[DFT-PBEsol] rutile TiO2 (P42/mnm), +2% uniaxial strain along [100] (remark: doubtful): lowest zone-center optical phonon frequency (negative if imaginary) = 75.58 cm^-1
[DFT-r2SCAN] MgSnN2 (R3m): lowest zone-center optical phonon frequency (negative if imaginary) = 127.1 cm^-1
[MACE-MPA-0 (machine-learned potential)] CaPdCdGa2 intermetallic (P4/nmm, #129): lowest zone-center optical phonon frequency (negative if imaginary) = 43.12 cm^-1
[PET-OMat-S (machine-learned potential)] Mn2NiAuSb2 (manganese nickel gold antimonide) (R3m, #160): lowest zone-center optical phonon frequency (negative if imaginary) = 54.92 cm^-1